Calculated properties

- ordered SnTe0.25S1.75 (space group P3m1, trigonal), (0001)-plane biaxial strain: +3%, cell clamped out of plane: r2SCAN+rVV10 (remark: doubtful) hole effective mass (harmonic mean over directions) 2.348 m0
- BeZnSe2 (space group Pmc21): PBEsol hole effective mass (harmonic mean over directions) 0.399 m0